Crystal  System  Functional  Remark  Core-level Zr 3d5/2 binding energy (from the vacuum level of the adsorbate-free surface, calibrated to one measured line) [eV]
hydroxylated monoclinic ZrO2(-111) surface (4.5 bridging OH/nm²)  surface Zr atom (bonded to 6 O, and to O of the adsorbate; 1.2 Å below the adsorbate-free surface's top heavy atom) beside reacted EtCOOH (split into C3H5O2 (on Zr) and H (on O)), θ = 0.75 nm⁻²  r2SCAN ΔSCF on r2SCAN+rVV10 geometries  its lab check passed, but had no case like this; its calibration, in a metal, may not carry over; other products may be lower; less sure for a transition metal in a compound  186.42